{"compound": "Nb2MoSi2", "space_group": "P4/mbm", "system": "Ta substituting for Mo, 1 in 6", "method": "DFT (r2SCAN)", "ΔE_sub [eV]": -0.46}
{"compound": "LaCrP2O8", "space_group": "P-3", "system": "neutral interstitial H atom, periodic cell with 36 atoms", "method": "hybrid DFT (HSE06)", "calculated maximum bandgap in the neighbourhood of the Fermi energy [eV]": 2.547, "calculated gap between the highest occupied and lowest unoccupied levels [eV]": 2.547, "net spin magnetic moment per cell [Bohr magnetons]": 10, "largest on-site spin moment [Bohr magnetons]": 3.345}
{"compound": "barium carbide (BaC2)", "space_group": "C2/c", "system": "(010) face, d_slab = 7.1 Å", "method": "hybrid DFT (HSE06)", "remark": "doubtful: the cells may differ in a second way, such as a distortion that only some of them made, so their differences needn't come from the stated change", "electron affinity (EA) [eV]": 1.62}
{"compound": "(100) Sb6S2Te7 surface", "space_group": "C2/m", "system": "d_slab = 8.3 Å", "method": "hybrid DFT (HSE06)", "ionization energy [eV]": 5.10}